WC predicts that Ta3NbMo2 [I4/mmm] (I4/mmm order with 56% unlike pairs) (remark: doubtful: it includes the strain energy of another functional's geometry) has an energy relative to the P4/mmm order of 8.225 meV/atom. TM gives Sc3HfAg4 [I4/mmm] (ordered I4/mmm structure with 42% unlike-atom pairs) (remark: doubtful: it includes the strain energy of another functional's geometry) an energy relative to the P4/mmm order of 2.898 meV/atom.